Computed values

[PBE+D3(BJ)] Hg2AuBi (F-43m): density of states within about 0.2 eV of the Fermi energy = 0.527 states/eV per atom, avg. Fermi velocity v_F = 7.903 10⁵ m/s
[PBE] NaS2Ti (R-3m): density of states within about 0.2 eV of the Fermi energy = 0.605 states/eV per atom, avg. Fermi velocity v_F = 3.157 10⁵ m/s